tetragonal vanadium trialuminide (VAl$_{3}$) [I4/mmm], cleavage along the (100) plane, D022, cut plane spacing 1.87 Å, mixed V+Al termination on both fracture surfaces; r²SCAN; bonds cut per unit area of the cleavage plane 51.9 per nm²; elastic stiffness C′_33 (x′_3 along the plane normal) 247 GPa
hexagonal titanium aluminum nitride (Ti$_{2}$AlN) [P6$_{3}$/mmc], cleavage along the (10$\bar{1}$0) plane, MAX-phase structure, a corrugated cut whose sides interlock by 0.86 Å, with Al outermost on both sides; r²SCAN (remark: this cut was chosen for its relaxed work, and a flat one may break fewer bonds); bonds cut per unit area of the cleavage plane 29.6 per nm²
orthorhombic platinum silicide (PtSi) [Pnma], cleavage along the (100) plane, MnP-type, b < a < c, cleaved between atomic layers 0.81 Å apart, both faces Si-terminated; r²SCAN (remark: in r2SCAN the structure is unstable, or nearly so, even before it's strained); bonds cut per unit area of the cleavage plane 37.2 per nm²
tetragonal germania (GeO$_{2}$) [P4$_{2}$/mnm], cleavage along the (100) plane, rutile form, two oxygen-terminated surfaces, layer spacing at the cut 0.50 Å before cleavage; r²SCAN; bonds cut per unit area of the cleavage plane 15.7 per nm²; elastic stiffness C′_33 (x′_3 along the plane normal) 319 GPa